Calculated properties

Compound, Symmetry, System, measured, Functional, Result
RhTi₇(CO₃)₁₆, "P1̄, triclinic", -, -, r²SCAN, mean atomic volume 11.4 Å³ per atom
Th3AsN3, R-3, -, -, HSE06, calculated Eg (direct) 1.09 eV; calculated energy gap including spin-orbit interaction 1.00 eV
3R-NbS₂, -, -, "NbS2 (phase not stated): band gap = 0 eV (a metal, no gap)", r2SCAN+D4, calculated bandgap energy 0.21 eV
Al₇W₈ReO₃₂, "P1, triclinic", -, -, r2SCAN+U, bulk modulus 241 GPa
(112̄6)-oriented V₃Ru₄Si surface, "R3̄m, rhombohedral", -, -, r²SCAN, WF 4.08 eV
TaMn₃Ni₁₂, "P4/mmm, tetragonal", -, -, r²SCAN, bulk modulus 196 GPa
Cu2HgSnTe3S, Cm, (20-1) surface, -, r2SCAN+rVV10, surface energy per unit area 0.46 J/m^2
Rb₂CaP₂O₆, "R3̄m, rhombohedral", -, -, "the study of doping limits (r2SCAN, against HSE06's band edges)", n-type Fermi-level pinning position below the conduction band edge 1.81 eV
(021)-oriented TiPdCu₂ surface, "Pmmn, orthorhombic", -, -, r²SCAN, r²SCAN ΔE_ads(H) -0.53 eV; r²SCAN ΔE_ads(N) -0.97 eV; E_ads(H) − E_ads(N) (r2SCAN) 0.443 eV
TaRu₅, "P6̄2m, hexagonal", -, -, r²SCAN, mean atomic volume 14.2 Å³ per atom
LiCdAsO₄, "Cmcm, orthorhombic", -, -, r2SCAN+rVV10, calculated bandgap energy 2.78 eV
Au₂HfAl, "Fm3̄m, cubic", -, -, r²SCAN, G-modulus 25 GPa; elastic modulus (E) 70 GPa